Task: estimate the PBEsol result for trigonal ordered Cd$_{0.5}$Zn$_{0.5}$S$_{0.5}$Se$_{0.5}$ [P3m1].
Answer: m$_h$* (harmonic average over directions) 0.242 m_0, G$_{VRH}$ 21.02 GPa, VRH Young's modulus 56.49 GPa, C$_{11}$ 84.69 GPa and C$_{12}$ 45.79 GPa

Task: estimate the PBEsol result for tetragonal InN$_4$Sc$_2$Y [I4/mmm] (remark: doubtful).
Answer: m$_h$* (harmonic average over directions) 0.425 m_0

Task: estimate the GLLB-SC result for Mo2S3Se [P3m1] (-3% uniaxial strain along [0001]).
Answer: m$_h$* (harmonic average over directions) 0.654 m_0

Q: What does LDA give for a 2D sheet of HfSSe?
A: The m$_h$* (harmonic average over directions) is 0.196 m_0.

Q: What does PBE give for tetragonal ordered In$_{0.75}$Ga$_{0.25}$S [I422] (pressure: 0.5 GPa) (remark: doubtful: the gap is so narrow that the bands may be inverted)?
A: The m$_h$* (harmonic average over directions) is 0.474 m_0.

Q: What does LDA give for a 2D sheet of MoSeTe?
A: The m$_h$* (harmonic average over directions) is 0.644 m_0.

Task: estimate the AM05 result for rhombohedral AlIn$_2$O$_6$Y [R3] (uniaxial [0001] strain of +1.6%).
Answer: m$_h$* (harmonic average over directions) 2.278 m_0, elastic strain energy 1.623 meV/atom and applied uniaxial stress (σ > 0 for tension) 2.959 GPa

Task: estimate the PBEsol result for rhombohedral CoCuS$_2$ [R$\bar{3}$m] (remark: doubtful: the gap is so narrow that the bands may be inverted).
Answer: m$_h$* (harmonic average over directions) 1.162 m_0

Q: What does PBE give for YLuSe2F2 [R-3m] (-0.8% biaxial strain in the (0001) plane)?
A: The m$_h$* (harmonic average over directions) is 0.409 m_0, the elastic strain energy is 1.289 meV/atom and the direction-averaged in-plane stress σ$_{ip}$ (positive for tension) is -1.239 GPa.

Task: estimate the r2SCAN result for cubic HfO$_6$SiSr$_2$ [Fm$\bar{3}$m] (remark: doubtful).
Answer: m$_h$* (harmonic average over directions) 1.166 m_0

Task: estimate the PBE result for tetragonal Ca$_2$NbO$_6$Sc [P4/mmm] (remark: doubtful).
Answer: m$_h$* (harmonic average over directions) 1.394 m_0

Task: estimate the PBE result for spinel cadmium aluminum oxide (remark: doubtful).
Answer: m$_h$* (harmonic average over directions) 0.726 m_0